First-principles data

According to VASP (PBEsol, Makov-Payne), vacancy on a fourfold site with Nb and Mg neighbors in polar-phase HfO2 for Δμ(O) = −4 eV has a thermal ionization energy of the first trapped electron of 1.75 eV and an effective U of 0.478 eV.